monoclinic GaInO4Zn (space group P2/m), complex of a Zn-on-Ga antisite and the H interstitial, Ga and Zn ordered in rows, charge +1, spin 1/2, about C1 symmetry, nucleus: O with 2 Ga at 1.90 to 2.14 Å and 2 Zn at 1.98 to 2.02 Å, 2.62 Å from the atom with the most spin | r²SCAN on HSE06 geometries (remark: in a test radical the isotropic part was over 25% off the all-electron value) | a_iso(¹⁷O): -9.25 MHz | ¹⁷O axial hyperfine parameter b with A∥ = a + 2b: -11.2 MHz
crystalline SiO2 in the α-cristobalite form, (101) face, with 4.9 F atoms/nm², ligand transfer F* + HCl → Cl* + HF, which hands Cl to a top Si atom (originally bonded to 3 O and 1 F), lateral cell area of 1.63 nm² | HSE06-D3(BJ)//r²SCAN+rVV10 (remark: not checked against measurements) | E_ads before reaction (negative = bound): -0.21 eV | reaction energy from the separated reactants to the separated products: 0.42 eV | ΔE from separated reactants to adsorbed products, prior to desorption: 0.24 eV | E_des of the gaseous product: 0.17 eV